[DFT (PBEsol)] Na2AgAuF8 (space group Fmmm) (remark: doubtful): hole mass (harmonic mean over directions) = 2.695 m_e
[r2SCAN meta-GGA] Cs2LaAgI6 (space group P-3m1): hole mass (harmonic mean over directions) = 1.322 m_e
[r2SCAN meta-GGA] Ga3Al4As7 (space group I-4m2): hole mass (harmonic mean over directions) = 0.209 m_e
[DFT (PBEsol)] NaAgC2 (space group P4/mmm): hole mass (harmonic mean over directions) = 0.881 m_e, shear modulus (Hill average) = 20.70 GPa, Young's modulus (Hill average) = 53.36 GPa, elastic constant C11 = 40.49 GPa, elastic constant C12 = 13.81 GPa
[r²SCAN+D3(BJ)] LuClI2 (space group P21/m) (remark: doubtful): hole mass (harmonic mean over directions) = 2.089 m_e
[DFT (PBEsol)] SrAg2SiS3Se (space group P1): hole mass (harmonic mean over directions) = 0.354 m_e, shear modulus (Hill average) = 17.74 GPa, Young's modulus (Hill average) = 47.64 GPa, Poisson's ratio (Hill average) = 0.343, longitudinal speed of sound in a polycrystal = 3.929 km/s
[r2SCAN meta-GGA] Al3P2As (space group I-4m2): hole mass (harmonic mean over directions) = 0.332 m_e
[TASK] B3PAsSb (space group P3m1): hole mass (harmonic mean over directions) = 0.221 m_e
[DFT (PBEsol)] RbNaCdSe2 (space group I-4m2): hole mass (harmonic mean over directions) = 0.405 m_e, shear modulus (Hill average) = 9.58 GPa, Young's modulus (Hill average) = 24.98 GPa, elastic constant C11 = 49.14 GPa, elastic constant C12 = 10.77 GPa
[r²SCAN+D4] Ca2CdTeO6 (space group R3) (remark: doubtful): hole mass (harmonic mean over directions) = 2.612 m_e
[r2SCAN meta-GGA] BaO4IBr (space group Aea2): hole mass (harmonic mean over directions) = 1.529 m_e, highest zone-centre vibration of the computed cell = 739.5 cm⁻¹
[DFT (PBEsol)] PbAg2Se2 (space group P-3m1) (remark: doubtful: the gap is so narrow that the bands may be inverted): hole mass (harmonic mean over directions) = 0.686 m_e